HISS gives interstitial H near the interface of nitrided SiO2 on 4H-SiC(11-20) (1.4 Å into the amorphous SiO2 from interface 1, bonded to 1 N at charge +1, bonded to 1 Si at charge -1, Fermi level at the VBM of 4H-SiC, against H2 molecules) (remark: one site in one model; not checked against measurements) an E^f (q = -1) of 4.24 eV. HISS predicts that interstitial O near the interface of Al2O3 on 4H-SiC(0001) (5.0 Å into the 4H-SiC from interface 2, the C face, (000-1), of 4H-SiC against Al2O3, bonded to 1 C + 2 Si at charge +2, bonded to 3 Si at charge -2, Fermi level at the VBM of 4H-SiC, against O2 molecules) (remark: one site in one model; involves a charge that breaks a bond of the interface's own; not checked against measurements) has an E^f (q = -1) of 3.27 eV. HSE06 (relaxed in HSE06) gives hydrogen interstitial (H_i) in amorphous SnO2 (averaged over sites, Fermi level at E_C, chemical potential from ½H2) (remark: a learned potential made the glass; not checked against measurements; some of its traps are shallow in r2SCAN, and may ionise in a larger cell) a defect formation energy E^f[X^q] for q = -1 of 0.14 eV. rev-vdW-DF2 gives the Si-terminated HfSi(210) slab with SiCH3 adsorbed (bulk axes b < c < a) (remark: this method missed its lab check) a formation energy relative to CH4(g), SiH4(g) and H2(g) of 0.22 eV. HSE06 predicts that V_O near the a-HfO2/a-In2O3 interface (2.0 Å deep in a-HfO2 from interface 1, bonded to 3 Hf and 1 In, for E_F at the valence band edge of a-In2O3 and O2 molecules as the reservoir) (remark: one site in one model; not checked against measurements) has an E^f (q = 0) of 4.51 eV. optB88-vdW//rev-vdW-DF2 gives cyclo-CH2CHCHCHCHCH adsorbed on Pt(111) (remark: the same calculation in rev-vdW-DF2 missed its lab check) an E_f (vs. CH4(g), H2(g)) of 4.32 eV. HSE06 gives F on O's site in amorphous In-Ga-Zn oxide (In:Ga:Zn = 5:1:6) (at an O site originally bonded to Ga at 1.84 Å, In at 2.06 Å, In at 2.16 Å, Fermi level at the conduction band minimum, against ½F2 and ½O2) (remark: a learned potential made the glass; not checked against measurements; one site in one model; includes a lasting rearrangement of the glass) a defect formation energy E^f[X^q] for q = +1 of -1.13 eV. HSE06 gives O-vacancy defect near the interface between Al2O3 and In0.5Ga0.5As(110) (0.8 Å into the amorphous Al2O3 from interface 2, the lower (110) face of In0.5Ga0.5As against Al2O3, at a site bonded to 2 Al + 1 Ga, Fermi level at the VBM of In0.5Ga0.5As, against O2 molecules) (remark: one site in one model; not converged with the cell's size; not checked against measurements) an E^f (q = -2) of 7.50 eV.